{"formula": "GaN", "case": "manganese-beryllium pair (Mn_Ga–Be_i), charge +2, spin 2, about Cs symmetry, nucleus: Ga with 4 N at 1.94 to 1.98 Å, 3.22 Å from the atom with the most spin", "xc": "PBEsol on HSE06 geometries", "remark": "the isotropic part lacks core polarization", "isotropic hyperfine parameter a(⁶⁹Ga) [MHz]": 20.7, "dipolar hyperfine coupling T(⁶⁹Ga) (A∥ = A_iso + 2T) [MHz]": 1.12}
{"formula": "monoclinic Ga2O3", "case": "carbon-sulfur pair (CO–SO), charge +1, spin 1/2, on the O site with 3 Ga at a mean 1.91 Å and the O site with 3 Ga at a mean 1.91 Å, about C1 symmetry, nucleus: Ga with 5 O at 1.92 to 2.09 Å and 1 S at 2.35 Å, 3.32 Å from the atom with the most spin", "xc": "HSE06", "remark": "this charge is never the stable one; the isotropic part lacks core polarization", "isotropic hyperfine parameter a(⁶⁹Ga) [MHz]": 48.6, "dipolar hyperfine coupling T(⁶⁹Ga) (A∥ = A_iso + 2T) [MHz]": 3.31}
{"formula": "GaP", "case": "arsenic replacing gallium (AsGa), charge -1, spin 1/2, about C3v symmetry, nucleus: Ga with 4 P at 2.35 to 2.36 Å, 6.97 Å from the atom with the most spin, mean of 3 alike", "xc": "PBEsol on HSE06 geometries", "remark": "a mean over unlike nuclei or directions; the isotropic part lacks core polarization", "isotropic hyperfine parameter a(⁶⁹Ga) [MHz]": 39.2, "dipolar hyperfine coupling T(⁶⁹Ga) (A∥ = A_iso + 2T) [MHz]": 1.22}
{"formula": "zinc-blende GaAs", "sg": "F-43m", "case": "interstitial Fe, charge +2, spin 2, about C3v symmetry, nucleus: Ga with 4 As at 2.43 to 2.54 Å and 1 Fe at 2.86 Å, 2.86 Å from the atom with the most spin, mean of 3 alike", "xc": "r²SCAN on HSE06 geometries", "remark": "the isotropic part lacks core polarization; in a test radical the isotropic part was over 25% off the all-electron value", "isotropic hyperfine parameter a(⁶⁹Ga) [MHz]": 0.77, "dipolar hyperfine coupling T(⁶⁹Ga) (A∥ = A_iso + 2T) [MHz]": 2.48}